Simulation summary

We ran r2SCAN+rVV10 on chalcopyrite ZnSnAs₂(001) and found that its surface energy σ is 0.88 J/m2. We ran r2SCAN+U on Ca₄Fe₁₄O₂₅(112̄1) [P321, no. 150] and found that its surface energy σ is 1.27 J/m2. When BaMg₂N₂(011̄1) [P3̄m1, no. 164] is calculated with DFT (r2SCAN), the surface energy σ is 0.58 J/m2. When Mg₃₂InBi₂₆(0001) [P3̄1m, no. 162] is calculated with r2SCAN+rVV10, the surface energy σ is 0.34 J/m2. When the (10-13) surface of BaPtSb [P63/mmc] is calculated with DFT (r2SCAN), the surface energy σ is 0.71 J/m2. When BePtBr₆(010) [Cm, no. 8] is calculated with DFT (r2SCAN), the surface energy σ is 0.02 J/m2. When the (10-11) surface of TiWC2 [P63/mmc] is calculated with DFT (r2SCAN), the surface energy σ is 3.15 J/m2. We ran DFT (r2SCAN) on Cu₆AuO₈(011) [Immm, no. 71] and found that its surface energy σ is 0.89 J/m2. When Ru₂B(0001) [P3̄m1, no. 164] is calculated with DFT (r2SCAN), the surface energy σ is 2.18 J/m2. We ran DFT (r2SCAN) on Ni₂₄Ir₅(110) [I4̄3m, no. 217] and found that its surface energy σ is 2.32 J/m2. We ran DFT (r2SCAN) on the (301) surface of LiSiB [Pnma] and found that its surface energy σ is 0.94 J/m2. When BaCoGa₆(001) [P4/mmm, no. 123] (spin-restricted) is calculated with DFT (PBEsol), the surface energy σ is 1.01 J/m2. We ran r2SCAN+rVV10 on Nb₆I₁₃F(111) [Cmc2₁, no. 36] and found that its surface energy σ is 0.17 J/m2. We ran DFT (r2SCAN) on α-Ce(100) and found that its surface energy σ is 1.24 J/m2. We ran DFT (r2SCAN) on Sr₂ThO₄(010) [Pbam, no. 55] and found that its surface energy σ is 0.88 J/m2. When Ir₂ZnGe₂(112) [P4̄c2, no. 116] is calculated with DFT (r2SCAN), the surface energy σ is 1.55 J/m2. We ran r2SCAN+rVV10 on TeClF₅(100) [P1, no. 1] and found that its surface energy σ is 0.09 J/m2. When LiMgNi₃Al₂(001) [I4mm, no. 107] (spin-restricted) is calculated with DFT (r2SCAN), the surface energy σ is 0.52 J/m2. When YScSe₃(010) [Fddd, no. 70] is calculated with r2SCAN+rVV10, the surface energy σ is 0.57 J/m2. We ran DFT (r2SCAN) on Ca₃Sc₄O₉(100) [Amm2, no. 38] and found that its surface energy σ is 1.62 J/m2. When Pt₂Zn(001) [P2/m, no. 10] is calculated with DFT (r2SCAN), the surface energy σ is 1.25 J/m2. We ran DFT (r2SCAN) on TiPd₈(411) [I4/mmm, no. 139] and found that its surface energy σ is 1.76 J/m2. We ran DFT (r2SCAN) on RhZr₂Te₆(0001) [R3̄m, no. 166] and found that its surface energy σ is 0.06 J/m2. When TlLaO₂(0001) [R3̄m, no. 166] is calculated with DFT (r2SCAN), the surface energy σ is 0.13 J/m2.